DFT results

crystal	space group	system	functional	remark	result
MoP	P$\bar{6}$m2	Zn solute, chemical-potential range limited by precipitation of the pure elements or by vacancies forming spontaneously, without other compounds as competing phases	PBEsol on r²SCAN geometries	not checked against measurements	Q$_{int}$ (equilibrium, Mo-rich, from the most stable site) 5.38 eV; Q$_{int}$ (equilibrium, P-rich, from the most stable site) 4.69 eV
ZrB$_2$	P6/mmm	Ag solute, chemical-potential range limited by precipitation of the pure elements or by vacancies forming spontaneously, without other compounds as competing phases	PBEsol on r²SCAN geometries	not checked against measurements; may not be converged with the cell's size; this route is in doubt	Q$_{int}$ (equilibrium, Zr-rich, from the most stable site) 9.52 eV; Q$_{int}$ (equilibrium, B-rich, from the most stable site) 10.66 eV
ZrSi$_2$	Cmcm	W solute, chemical-potential range limited by precipitation of the pure elements or by vacancies forming spontaneously, without other compounds as competing phases	r²SCAN	not checked against measurements	Q$_{int}$ (equilibrium, Zr-rich, from the most stable site) 3.70 eV; Q$_{int}$ (equilibrium, Si-rich, from the most stable site) 4.30 eV
TiSi$_2$	Cmcm	Mn solute, chemical-potential range limited by precipitation of the pure elements or by vacancies forming spontaneously, without other compounds as competing phases	r²SCAN	not checked against measurements	Q$_{int}$ (equilibrium, Ti-rich, from the most stable site) 4.83 eV; Q$_{int}$ (equilibrium, Si-rich, from the most stable site) 4.12 eV
Mo$_2$C	Pbcn	Fe solute, chemical-potential range limited by precipitation of the pure elements or by vacancies forming spontaneously, without other compounds as competing phases	PBEsol on r²SCAN geometries	not checked against measurements	Q$_{int}$ (equilibrium, Mo-rich, from the most stable site) 3.51 eV; Q$_{int}$ (equilibrium, C-rich, from the most stable site) 3.81 eV
WN	Pm$\bar{3}$m	K solute, chemical-potential range limited by precipitation of the pure elements or by vacancies forming spontaneously, without other compounds as competing phases	optB86b-vdW on r²SCAN geometries	not checked against measurements	Q$_{int}$ (equilibrium, W-rich, from the most stable site) 3.93 eV; Q$_{int}$ (equilibrium, N-rich, from the most stable site) 3.93 eV
ZrN	Fm$\bar{3}$m	Cr solute, chemical-potential range limited by precipitation of the pure elements or by vacancies forming spontaneously, without other compounds as competing phases	RPBE on r²SCAN geometries	not checked against measurements	Q$_{int}$ (equilibrium, Zr-rich, from the most stable site) 5.12 eV; Q$_{int}$ (equilibrium, N-rich, from the most stable site) 7.09 eV
TaN	P-6m2	dissolved Mn, rich limits set by the pure elements or spontaneous vacancies, ignoring other compounds	RPBE on r²SCAN geometries	not checked against measurements	Q$_{int}$ (equilibrium, Ta-rich, from the most stable site) 8.77 eV; Q$_{int}$ (equilibrium, N-rich, from the most stable site) 10.66 eV
Ni$_3$Si	Pm$\bar{3}$m	Zn solute, chemical-potential range limited by precipitation of the pure elements or by vacancies forming spontaneously, without other compounds as competing phases	optB86b-vdW on r²SCAN geometries	not checked against measurements	Q$_{int}$ (equilibrium, Ni-rich, from the most stable site) 4.74 eV; Q$_{int}$ (equilibrium, Si-rich, from the most stable site) 4.46 eV
HfB2	P6/mmm	dissolved Na, rich limits set by the pure elements or spontaneous vacancies, ignoring other compounds	r²SCAN	not checked against measurements; may not be converged with the cell's size; this route is in doubt	Q$_{int}$ (equilibrium, Hf-rich, from the most stable site) 9.50 eV; Q$_{int}$ (equilibrium, B-rich, from the most stable site) 12.71 eV
TaC	Fm$\bar{3}$m	V solute, chemical-potential range limited by precipitation of the pure elements or by vacancies forming spontaneously, without other compounds as competing phases	PBEsol on r²SCAN geometries	not checked against measurements	Q$_{int}$ (equilibrium, Ta-rich, from the most stable site) 9.05 eV; Q$_{int}$ (equilibrium, C-rich, from the most stable site) 9.48 eV
Pd$_2$Si	P$\bar{6}$2m	Mn solute, chemical-potential range limited by precipitation of the pure elements or by vacancies forming spontaneously, without other compounds as competing phases	optB86b-vdW on r²SCAN geometries	not checked against measurements	Q$_{int}$ (equilibrium, Pd-rich, from the most stable site) 4.25 eV; Q$_{int}$ (equilibrium, Si-rich, from the most stable site) 3.86 eV
ZrC	Fm$\bar{3}$m	Ti solute, chemical-potential range limited by precipitation of the pure elements or by vacancies forming spontaneously, without other compounds as competing phases	RPBE on r²SCAN geometries	not checked against measurements	Q$_{int}$ (equilibrium, Zr-rich, from the most stable site) 8.10 eV; Q$_{int}$ (equilibrium, C-rich, from the most stable site) 8.98 eV
NbN	P$\bar{6}$m2	Cd solute, chemical-potential range limited by precipitation of the pure elements or by vacancies forming spontaneously, without other compounds as competing phases	PBEsol on r²SCAN geometries	not checked against measurements; a structure wasn't relaxed in its final electronic state; a lower, disordered structure isn't counted; this route is in doubt	Q$_{int}$ (equilibrium, Nb-rich, from the most stable site) 10.63 eV; Q$_{int}$ (equilibrium, N-rich, from the most stable site) 13.29 eV
NbSi2	P6222	dissolved Cr, rich limits set by the pure elements or spontaneous vacancies, ignoring other compounds	optB86b-vdW on r²SCAN geometries	not checked against measurements	Q$_{int}$ (equilibrium, Nb-rich, from the most stable site) 3.02 eV; Q$_{int}$ (equilibrium, Si-rich, from the most stable site) 4.55 eV
Ta4N5	I4/m	dissolved Zn, rich limits set by the pure elements or spontaneous vacancies, ignoring other compounds	r²SCAN	not checked against measurements	Q$_{int}$ (equilibrium, Ta-rich, from the most stable site) 5.24 eV; Q$_{int}$ (equilibrium, N-rich, from the most stable site) 6.56 eV
Ni$_2$Si	Pnma	Os solute, chemical-potential range limited by precipitation of the pure elements or by vacancies forming spontaneously, without other compounds as competing phases	PBEsol on r²SCAN geometries	not checked against measurements	Q$_{int}$ (equilibrium, Ni-rich, from the most stable site) 5.07 eV; Q$_{int}$ (equilibrium, Si-rich, from the most stable site) 6.00 eV
V$_2$N	P$\bar{3}$1m	Na solute, chemical-potential range limited by precipitation of the pure elements or by vacancies forming spontaneously, without other compounds as competing phases	RPBE on r²SCAN geometries	not checked against measurements	Q$_{int}$ (equilibrium, V-rich, from the most stable site) 4.65 eV; Q$_{int}$ (equilibrium, N-rich, from the most stable site) 5.92 eV
IrO$_2$	P4$_2$/mnm	Ag solute, chemical-potential range limited by precipitation of the pure elements or by vacancies forming spontaneously, without other compounds as competing phases	PBEsol on r²SCAN geometries	not checked against measurements; this route is in doubt	Q$_{int}$ (equilibrium, Ir-rich, from the most stable site) 3.21 eV; Q$_{int}$ (equilibrium, O-rich, from the most stable site) 5.86 eV
Nb2N	P-31m	dissolved Na, rich limits set by the pure elements or spontaneous vacancies, ignoring other compounds	RPBE on r²SCAN geometries	not checked against measurements	Q$_{int}$ (equilibrium, Nb-rich, from the most stable site) 5.68 eV; Q$_{int}$ (equilibrium, N-rich, from the most stable site) 6.90 eV
Mo$_3$Si	Pm$\bar{3}$n	Ru solute, chemical-potential range limited by precipitation of the pure elements or by vacancies forming spontaneously, without other compounds as competing phases	RPBE on r²SCAN geometries	not checked against measurements	Q$_{int}$ (equilibrium, Mo-rich, from the most stable site) 6.56 eV; Q$_{int}$ (equilibrium, Si-rich, from the most stable site) 6.91 eV
Nb	Im-3m	dissolved Li	r²SCAN	this method missed its lab check; this route is in doubt	activation energy for interstitial diffusion at equilibrium, referenced to the most stable site 1.95 eV
Zr	P6$_3$/mmc	Cr solute	RPBE on r²SCAN geometries	the same calculation in r2SCAN missed its lab check	activation energy for interstitial diffusion at equilibrium, referenced to the most stable site 1.23 eV
NiSi2	Fm-3m	dissolved Cu, rich limits set by the pure elements or spontaneous vacancies, ignoring other compounds	RPBE on r²SCAN geometries	not checked against measurements	Q$_{int}$ (equilibrium, Ni-rich, from the most stable site) 3.98 eV; Q$_{int}$ (equilibrium, Si-rich, from the most stable site) 3.51 eV
W	Pm$\bar{3}$n	Si solute	PBEsol on r²SCAN geometries	the same calculation in r2SCAN missed its lab check	activation energy for interstitial diffusion at equilibrium, referenced to the most stable site 5.32 eV
IrSi	Pnma	dissolved Cd, rich limits set by the pure elements or spontaneous vacancies, ignoring other compounds	r²SCAN	not checked against measurements	Q$_{int}$ (equilibrium, Ir-rich, from the most stable site) 3.86 eV; Q$_{int}$ (equilibrium, Si-rich, from the most stable site) 4.86 eV
Ta$_2$N	P$\bar{3}$1m	Zn solute, chemical-potential range limited by precipitation of the pure elements or by vacancies forming spontaneously, without other compounds as competing phases	RPBE on r²SCAN geometries	not checked against measurements	Q$_{int}$ (equilibrium, Ta-rich, from the most stable site) 4.73 eV; Q$_{int}$ (equilibrium, N-rich, from the most stable site) 5.91 eV
TiN	Fm$\bar{3}$m	Ir solute, chemical-potential range limited by precipitation of the pure elements or by vacancies forming spontaneously, without other compounds as competing phases	PBEsol on r²SCAN geometries	not checked against measurements	Q$_{int}$ (equilibrium, Ti-rich, from the most stable site) 6.36 eV; Q$_{int}$ (equilibrium, N-rich, from the most stable site) 8.54 eV
CoSi$_2$	Fm$\bar{3}$m	In solute, chemical-potential range limited by precipitation of the pure elements or by vacancies forming spontaneously, without other compounds as competing phases	RPBE on r²SCAN geometries	not checked against measurements	Q$_{int}$ (equilibrium, Co-rich, from the most stable site) 4.03 eV; Q$_{int}$ (equilibrium, Si-rich, from the most stable site) 3.41 eV
VN	P$\bar{6}$m2	Na solute, chemical-potential range limited by precipitation of the pure elements or by vacancies forming spontaneously, without other compounds as competing phases	RPBE on r²SCAN geometries	not checked against measurements; a structure wasn't relaxed in its final electronic state; this route is in doubt	Q$_{int}$ (equilibrium, V-rich, from the most stable site) 6.87 eV; Q$_{int}$ (equilibrium, N-rich, from the most stable site) 8.82 eV
Hf	P6$_3$/mmc	Ir solute	RPBE on r²SCAN geometries	the same calculation in r2SCAN missed its lab check; this route is in doubt	activation energy for interstitial diffusion at equilibrium, referenced to the most stable site 1.91 eV